Task: estimate the DFT (r2SCAN) result for Nb2Ru3Zn (P-3m1).
Answer: shear elastic modulus 108 GPa and Young's modulus of elasticity 282 GPa